DFT results

formula; system; method; remark; result
CH2CHCH_ads on ruthenium (0001); -; r2SCAN+rVV10//rev-vdW-DF2; the same calculation in rev-vdW-DF2 missed its lab check; reaction energy of formation from gaseous CH4 and gaseous H2 2.02 eV
CH3N(C)CH2_ads on molybdenum (110); -; r2SCAN+rVV10//rev-vdW-DF2; the same calculation in rev-vdW-DF2 missed its lab check; formation energy E_f with respect to gaseous CH4, NH3 and H2 2.59 eV
RhCl adsorbed on the Rh(111) surface precovered with 15.9 × 10^14 Si atoms/cm²; supercell area of 1.01 nm²; optB88-vdW//rev-vdW-DF2; the same calculation in rev-vdW-DF2 missed its lab check on clean surfaces; "ΔE_f (vs. Rh(s), HCl(g), H2(g)) -1.41 eV; adsorption energy relative to that on the clean surface (positive = destabilized) -1.53 eV"
water interstitial (H2O or 2 OH) in a-InGaZnO4 (low density, 4.75 g cm⁻³); at a site beside a void where it rests at charge 0 as two hydroxyls, with O bonded to Zn at 2.08 Å, In at 2.22 Å, Zn at 2.23 Å, and O bonded to Zn at 2.01 Å, In at 2.36 Å, In at 2.37 Å, Fermi level at the conduction band minimum, against water vapour; HISS; "a learned potential made the glass; not checked against measurements, and a related check on crystals missed; without dispersion; one site in one model"; E_f (q = 0) -1.54 eV